DFT results

## cubic Mo₃Si (Pm-3n), Zr_Si defect, rich limits set by the pure elements or spontaneous vacancies, ignoring other compounds
PBEsol on r2SCAN geometries results
remark: not checked against measurements
solution energy (Mo-rich, Zr from bulk Zr): 1.30 eV
solution energy (Si-rich, Zr from bulk Zr): 2.78 eV

## tetragonal TiAlN₂ (I4₁/amd), Os_Al defect, an ordered alloy
optB86b-vdW on r2SCAN geometries results
remark: not checked against measurements
solution energy (against bulk Os and bulk Al): 3.88 eV

## cubic RuTi (Pm-3m), Si_Ti defect, rich limits set by the pure elements or spontaneous vacancies, ignoring other compounds
DFT (r2SCAN) results
remark: not checked against measurements
solution energy (Ru-rich, Si from bulk Si): -1.86 eV
solution energy (Ti-rich, Si from bulk Si): -0.16 eV

## Pd2Si (P-62m), interstitial Zn
DFT (r2SCAN) results
remark: not checked against measurements
solution energy (against bulk Zn): -0.10 eV

## TiSi (Pnma), P trapped at a vacancy of Si, P next to 2 Si and 7 Ti, including the vacancy's formation, P taken from PH3 with release of H2, removed Si referred to the pure element
r2SCAN+rVV10 on rescaled r2SCAN geometries results
remark: not checked against measurements
solution energy (without zero-point energy): -0.66 eV
solution energy (with zero-point energy from r2SCAN): -0.84 eV

## orthorhombic Ni₂Si (Pnma), Ir_Ni defect, the lowest of the inequivalent sites, rich limits set by the pure elements or spontaneous vacancies, ignoring other compounds
DFT (r2SCAN) results
remark: not checked against measurements
solution energy (Ni-rich, Ir from bulk Ir): 0.01 eV
solution energy (Si-rich, Ir from bulk Ir): -0.78 eV

## single interstitial Fe atom in a-Si₃N₄, charge +1, Fermi level at mid-gap, mean over cells' lowest sites
DD-PBE0 on r2SCAN geometries results
remark: not checked against measurements; a learned potential made the glass; the guest binds to a flaw of the glass in some cells
solution energy (against a free Fe atom): -2.54 eV

## trigonal Nb₂N (P-31m), Zn_N defect, the lowest of the inequivalent sites
DFT (r2SCAN) results
remark: not checked against measurements
solution energy (against bulk Zn and N2): 6.30 eV

## hexagonal Hf (P6₃/mmc), In_Hf defect
DFT (r2SCAN) results
remark: not checked against measurements
solution energy (against bulk In): -0.52 eV

## cubic W (Pm-3n), one carbon atom captured by a single vacancy, the lowest of the inequivalent W sites, C next to 6 W, including the vacancy's formation, C taken from CH4 with release of H2
RPBE on rescaled r2SCAN geometries results
remark: not checked against measurements
solution energy (without zero-point energy): 5.04 eV
solution energy (with zero-point energy from r2SCAN): 4.46 eV

## cubic TiN (Fm-3m), Cᵢ defect, most stable site, C taken from CH4 with release of H2
r2SCAN+rVV10 on rescaled r2SCAN geometries results
remark: not checked against measurements
solution energy (without zero-point energy): 6.92 eV
solution energy (with zero-point energy from r2SCAN): 6.38 eV

## cubic HfN (Fm-3m), Mg_Hf defect, rich limits set by the pure elements or spontaneous vacancies, ignoring other compounds
PBEsol on r2SCAN geometries results
remark: not checked against measurements
solution energy (Hf-rich, Mg from bulk Mg): 0.69 eV
solution energy (N-rich, Mg from bulk Mg): -1.20 eV